Simulation summary

Task: estimate the PBEsol result for LuPd2Si2 (space group I4/mmm) (remark: not checked against measurements).
Answer: electron-phonon coupling constant λ 0.416, transport electron-phonon coupling constant λ_tr (along a) 0.469, transport electron-phonon coupling constant λ_tr (along c) 0.412 and logarithmic average phonon energy ω_log 14.5 meV